compound; symmetry; system; method; remark; result
4H-carborundum; P6_3mc; Ir replacing C, 4H polytype, quasi-cubic (k) C site, charge +1, no free-carrier scattering, 1e20 defects/cm³, averaged over directions; HSE06 (partly with r²SCAN force constants) + T-matrix and Boltzmann transport; "the same calculation in r2SCAN missed its lab check on dopants that give free carriers; the defect's scattering is probably a little low; from a small supercell, whose images affect the defect strongly"; lattice thermal conductivity at 300 K (with only the defect's force-constant change) 245 W/(m K)
polar o-ZrO2 co-doped on the cation sublattice with Y (6.25%) and Nb (6.25%); -; (001) film at 0% biaxial strain, one quasi-random Zr28Y2Nb2O64 cell; PBEsol; not checked against measurements; "mean static permittivity (at fixed strain) 27.4; static permittivity normal to the film (at fixed strain) 28.6; mean optical permittivity 5.56; static permittivity along the long axis a (at fixed strain) 23.4; static permittivity along b (at fixed strain) 30.2; static permittivity along the polar axis c (at fixed strain) 28.6"
perovskite-type SrHfO3 incorporating 2 H in the interstices and 1 vacancy on the Sr sublattice per 8 formula units; -; lowest arrangement found, stress-free, space group Pm, pseudocubic axes a ≤ b ≤ c, single domain at 0 K and fixed strain; LDA; not checked against measurements; "permittivity between fields of ±1 MV/cm (along a) 26.9; polarization induced by 1 MV/cm (along a, in the stiffer sense) 2.26 μC/cm²; energy density stored at 1 MV/cm (along a, in the stiffer sense) 1.13 J/cm³; polarization induced by 1 MV/cm (along a, in the softer sense) 2.33 μC/cm²; energy density stored at 1 MV/cm (along a, in the softer sense) 1.17 J/cm³"
gas-phase ligand exchange Rh(Me-amd)(CO)2 + BH3 → RhH(CO)2 + BH2N(C(CH3)(NCH3))(CH3); -; Me-amd: N,N'-dimethylacetamidinate; ωB97X-D3(BJ); -; "Rh-H distance (new bond in the first product) 1.52 Å; Rh-H Mayer bond order (new bond in the first product) 0.92; Hirshfeld charge on the Rh in the first product 0.08 e; B-N distance (new bond in the second product) 1.60 Å; B-N Mayer bond order (new bond in the second product) 1.62; Hirshfeld charge on the B in the second product 0.03 e"
single N atom inserted into amorphous Ti42Si8N50; -; mean over cells, at the most stable site; r2SCAN; "a most stable site has a host atom moved to another place, and a lower one may have been missed; a learned potential made the glass"; "distance from N to the nearest host atom 1.85 Å; coordination number of N 4.7"
niobium disilicide; P6_222; Nb vacancy; r2SCAN; -; relaxation volume (162-site supercell) -4.6 Å³
perovskite SrTiO3 with 1 Ba for Sr in 4 formula units; -; (001) film at +3% biaxial strain, space group Pm, pseudocubic axes a ≤ b; LDA; "not checked against measurements; for one orientation of the dopants; the cell is polar, so this may be a frozen ferroelectric's response; omits the quantum motion that keeps real SrTiO3 non-polar; includes local shifts around the defects"; ionic polarization from formal charges 30.1 μC/cm²
hydroxylated wurtzite ZnO(10-10), with 3.0 terminal OH, 3.0 bridging OH and 3.0 H2O per nm²; -; reaction O-H* + ZrCl4 → O-ZrCl3* + HCl (first ligand exchange), 1.34 nm² cell; r²SCAN+rVV10; not checked against measurements; reaction energy (from the separated reactants to the separated products, at the best site found) -1.15 eV
Si–Si bond rupture in aqueous medium with HF as the etching species (silicon represented by the cluster SiH2(OH)–SiF3); -; 3 further explicit waters, etchant at 1 mol/L, associative path; PBE0-D3(BJ)/SMD//B3LYP-D4; this method missed its lab check; Gibbs energy of the product complex relative to the separated reactants (25 °C) -85.9 kJ/mol
amorphous In-Ga mixed oxide with a molar In-to-Ga ratio of 3:1; -; "H atom (of a hydroxyl; nearest O at 0.987 and 1.84 Å; its O has In at 2.12 Å (which has 5 O), In at 2.28 Å (6 O), In at 2.30 Å (6 O)) at interstitial H (charge +1; as a hydroxyl; nearest metals In at 2.4 Å, Ga at 2.7 Å, In at 2.7 Å, In at 2.8 Å and In at 2.9 Å)"; LAK on r²SCAN geometries; "such values missed their lab check, which had only other elements; a learned potential made the glass"; "quadrupole coupling C_Q of ²H 0.229 MHz; field-gradient asymmetry η 0.03"
[Co(C2H4O7P2)(H2O)3]- (solvent: water); -; "octahedral, quintet, ligand bound by 1 alcohol O and 2 phosphoryl O, protonated at phosphoryl O; ligand, in any protonation state: 1-hydroxyethane-1,1-diphosphonate"; ωB97M-V/SMD//B3LYP-D4 with no outer waters; a ligand is largely a radical, so the oxidation state is only formal; "HOMO energy -8.575 eV; LUMO energy (may be a diffuse state) -1.577 eV; continuum solvation energy -448.6 kJ/mol; dipole moment (about the center of mass) 21.85 D"
clean (110) surface of tungsten in comparison with amorphous SiO2 bearing 4.1 OH per square nanometer; -; "initial uptake of (cyclopentadienyl)tris(dimethylamido)hafnium after the inhibitor aniline (100 Pa; a layer with a one-molecule gap in each cell wherever it stays), precursor at 10 Pa"; transition-state theory on optB88-vdW//r²SCAN+rVV10 (no better than guessing on published processes); "r2SCAN+rVV10 missed its lab check on sticking probabilities; first steps on ideal surfaces, not a film's selectivity; one patch of a glass that a learned potential made; the slab has a lower form; this approach missed its lab check on selectivity; uptake on W(110) may be too high"; "log10 of the uptake rate on W(110) over that on SiO2 (150 °C) 0.0; log10 of the uptake rate on W(110) over that on SiO2 (250 °C) 0.0; log10 of the uptake rate on W(110) over that on SiO2 (350 °C) -0.6"
Re substituting for Mo at the Σ3 (111)[1-10] symmetric tilt grain boundary in bcc Mo; -; one Re atom per 0.17 nm² of boundary, pulled along its normal at 0 K with the lateral lattice held, 30-site bicrystal 4.5 Å across at its narrowest with boundaries 14 Å apart; RPBE; "not checked against measurements; too small to tell from the scatter between runs"; change in the ideal tensile strength from the clean boundary's -2.0 %
oxygen vacancy in amorphous Ga–Zn–O (Ga:Zn = 1:2); -; 156-atom sample no. 4; HSE06 + transition-state theory with r²SCAN prefactors; "a learned potential made the glass; not checked against measurements"; "activation energy of the defect's diffusivity (charge +2, 100 to 400 °C) 1.97 eV; log10 of the diffusivity's Arrhenius prefactor in cm²/s (charge +2, 100 to 400 °C) 0.5"
gas-phase dissociation BBr3(SMe2) → BBr2(SMe2) + Br; -; -; B2GP-PLYP-D3(BJ)//ωB97X-D3(BJ); not checked against measurements; bond dissociation energy at 0 K 3.93 eV
Mo in place of one Co atom in the top plane of the ferromagnetic Co(0001) surface; -; -; rev-vdW-DF2; this method missed its lab check on pure metals; "substitution energy (Mo taken from solid Mo, Co returned to ferromagnetic solid Co) 0.75 eV; segregation energy (from the like site 4.0 Å deep, negative if this site is favored) 0.15 eV"